{"compound": "atomic Cl on the Ni-terminated δ-Ni2Si(100) surface", "system": "b < a < c setting, Cl coverage 1.9 nm⁻², lowest-energy site", "method": "rev-vdW-DF2", "wavenumber ν̃ of the lowest of three localised chlorine vibrations in a static lattice [1/cm]": 91, "wavenumber ν̃ of the second highest of three localised chlorine vibrations in a static lattice [1/cm]": 160, "Cl local vibrational mode (LVM) frequency, highest of three, host frozen [1/cm]": 221}